DFT results

We ran DFT-r2SCAN on Cs2LiLuI6 in I4/mmm and found that its atomic volume is 42.3 A^3/atom.

We ran r²SCAN+D3(BJ) on Ta2WSnS8 in Cm (at 2 GPa) and found that its atomic volume is 19.1 A^3/atom.

When Co7Ni5 in Pmm2 (+3% uniaxial strain along [001]) is calculated with EAM (force field), the atomic volume is 11.1 A^3/atom.

When Mo2WCo3AlGe2 in Pm is calculated with DFT-PBEsol, the atomic volume is 13.1 A^3/atom.

When TiTaGaC in P-3m1 is calculated with DFT-r2SCAN, the atomic volume is 13.9 A^3/atom.

When AlCl2Br in C2/m is calculated with DFT (LDA) (remark: doubtful: it relaxed to a cell whose proportions differ from the given one's by over 8%), the atomic volume is 26.2 A^3/atom.

We ran DFT-HSE06 on HoIn2O4Cl in P4/mmm and found that its atomic volume is 16.2 A^3/atom.

When Na2Zn2BiAs in P-4m2 is calculated with MS1, the atomic volume is 23.6 A^3/atom.

When calcium hafnium sulfide in R-3 is calculated with MACE-MPA-0 (machine-learned potential), the atomic volume is 23.9 A^3/atom.

We ran EAM (force field) on Co3Ni2Cu2 in R3m (at 3 GPa) and found that its atomic volume is 11.1 A^3/atom.

When Sc5PSe4 in I4/m (+0.8% uniaxial strain along [100]) is calculated with DFT-r2SCAN, the atomic volume is 20.3 A^3/atom.

We ran PET-OMat-S (machine-learned potential) on Y2C3 in I-43d and found that its atomic volume is 14.0 A^3/atom.